First-principles data

Q: What does r2SCAN give for Ag diffusion along the bcc Mo Σ3[1-10](111) STGB (remark: this method missed its lab check)?
A: The Ag_Mo–V_Mo pair migration barrier along [1-10] is 1.42 eV, the Ag_Mo–V_Mo pair migration barrier along [11-2] is 1.42 eV, the Ag interstitial/interstitialcy migration energy, [1-10] direction is 1.31 eV and the Ag interstitial/interstitialcy migration energy, [11-2] direction is 1.31 eV.